Within ωB97M-V/SMD//B3LYP-D4, the intermediate in the aqueous oxidation of the Si-H bond of Si(OH)3-H by H2O2 with F⁻ (3 further explicit waters, etchant at 1 mol/L, its parts already together, multistep oxidation; at this point: adduct) is found to have a Wiberg bond order between the central Si and the leaving H of 0.79, an IAO atomic charge at the Si centre of 1.62 e and an IAO partial charge of the leaving hydrogen atom of -0.25 e.
Within ωB97M-V/SMD//B3LYP-D4, water-solvated SiH$_{2}$(CH$_{3}$)-H (prior to attack on the bond marked by the dash) is found to have a Wiberg bond order between the central Si and the leaving H of 0.95, an IAO atomic charge at the Si centre of 0.82 e, an IAO partial charge of the leaving hydrogen atom of -0.17 e, a HOMO level of -11.282 eV and a lowest unoccupied MO energy (orbital may be spatially diffuse) of 1.340 eV.